According to Tersoff (force field), SC16 GaAs (+3% uniaxial strain along [001], other dimensions held) has a softest optical mode frequency at q = 0 (negative if unstable) of 73.51 cm^-1.
At the PBEsol level, NbRhSi in F-43m shows a softest optical mode frequency at q = 0 (negative if unstable) of 251.9 cm^-1 and an extraordinary minus ordinary refractive index of 0.000.